DFT results

formula  symmetry  case  theory  κ_l,avg (grain size 20 nm, 300 K, MLIP-BTE) [W/m·K]
ScY3O6  No. 206  temperature: 300, grain: 20  Boltzmann equation in PET-MAD, on a structure that the potential relaxed and DFT didn't  3.08
pyrochlore Sn2La2O7  -  temperature: 300, grain: 20  Boltzmann equation in PET-MAD, on a structure that the potential relaxed and DFT didn't  2.43